Simulation summary

crystal, symmetry, case, functional, result
ReAu₂AlSi(001) surface, P4/nmm, slab: large, r2SCAN meta-GGA, adsorption energy of COOH by r2SCAN -0.72 eV; adsorption energy of HCOO by r2SCAN -0.99 eV; adsorption energy of COOH less that of HCOO by r2SCAN 0.27 eV
yttrium carbodiimide, C2/m, -, DD-RSH-CAM with spin-orbit coupling, calculated band gap 4.54 eV
CsCu₃O₄, P4/mmm, -, r2SCAN+U+rVV10, density 4.61 g/cm³; energy above competing phases 67 meV/atom
nickel germanide, P2₁3, -, r2SCAN meta-GGA, density 8.55 g/cm³; cohesive energy 4.35 eV/atom; states at Fermi level 0.244 per eV per atom
Mg3Pt17Ga4, Pmmm, -, r2SCAN meta-GGA, shear modulus 75 GPa; Young's modulus 202 GPa
Ir₉HgSn₈Bi₂, R3̄m, -, r2SCAN meta-GGA, volume 21.0 Å³/atom
YNi₄Zn, Cmmm, -, r2SCAN meta-GGA, density 7.86 g/cm³; energy above competing phases -7 meV/atom; cohesive energy 4.39 eV/atom; states at Fermi level 0.68 per eV per atom
Y₂Th₃Pa₂Ge₂Si₁₁, Pm, -, r2SCAN meta-GGA, formation energy -0.61 eV/atom
Na₂Zn₃O₄, C2/c, -, HSE06 hybrid DFT, calculated band gap 2.85 eV
Nb2MoAu2, I4/mmm, (110) surface, r2SCAN+rVV10, surface energy 2.11 J/m2
ordered TlIn₀.₅Ga₀.₅Te₂, I4̄2m, -, r2SCAN+rVV10, formation energy -0.46 eV/atom
Cd₄Ta₂O₉, P3̄c1, -, HSE06 hybrid DFT, calculated band gap 3.88 eV